Calculated properties

Crystal; Space group; Case; Functional; Result
rhombohedral GeTe; -; -; RPBE; lowest optical phonon at the zone centre (negative if imaginary) 105.2 cm⁻¹
BiCl3; Pm-3m; +2% biaxial strain in the (001) plane, other dimensions held; GGA-PBEsol; lowest optical phonon at the zone centre (negative if imaginary) -104.4 cm⁻¹
Ge2IN; -; atomically thin sheet; GGA-PBE; lowest optical phonon at the zone centre (negative if imaginary) -42.35 cm⁻¹
CdZnGa4O8; F-43m; -; GFN1-xTB (tight binding); lowest optical phonon at the zone centre (negative if imaginary) 72.58 cm⁻¹
AuPdSn8; C222; -; PET-MAD-S 1.6 (machine-learned potential); lowest optical phonon at the zone centre (negative if imaginary) 42.85 cm⁻¹
Ba3O9SnTi2; Cmm2; -; SevenNet-l3i5 (machine-learned potential); lowest optical phonon at the zone centre (negative if imaginary) 76.12 cm⁻¹
InGa3AlP5; R3m; +2.25% biaxial strain in the (0001) plane, other dimensions held; r²SCAN; "lowest optical phonon at the zone centre (negative if imaginary) 50.97 cm⁻¹; mean electronic relative permittivity 9.264; long-wavelength refractive index (mean over directions) 3.044"
SbSe4Ta; Cmmm; -; MACE-MPA-0 (machine-learned potential); lowest optical phonon at the zone centre (negative if imaginary) -74.50 cm⁻¹
CSi; P63/mmc; +2% uniaxial strain along [11-20]; non-SCC DFTB (tight binding); lowest optical phonon at the zone centre (negative if imaginary) 441.1 cm⁻¹
Cd3GeO6Zn2; P3m1; -; MACE-MPA-0 (machine-learned potential); lowest optical phonon at the zone centre (negative if imaginary) -29.62 cm⁻¹
ordered Cd0.5Zn0.5Se; P63mc; +1.5% biaxial strain in the (0001) plane; Stillinger-Weber (force field); lowest optical phonon at the zone centre (negative if imaginary) 42.26 cm⁻¹
Al4CuNi; P4/mmm; -; SevenNet-l3i5 (machine-learned potential); lowest optical phonon at the zone centre (negative if imaginary) 62.53 cm⁻¹
Al10CuTa; R-3; -; PET-OMat-S (machine-learned potential); lowest optical phonon at the zone centre (negative if imaginary) 60.23 cm⁻¹
MoS2; -; atomically thin sheet, -1.2% biaxial strain in its plane; LDA; lowest optical phonon at the zone centre (negative if imaginary) 292.8 cm⁻¹
MgPbSeTe; R3m; -; rVV10; lowest optical phonon at the zone centre (negative if imaginary) 32.56 cm⁻¹
Al2LaO6Sc; P4/mmm; -; SevenNet-l3i5 (machine-learned potential); lowest optical phonon at the zone centre (negative if imaginary) -253.4 cm⁻¹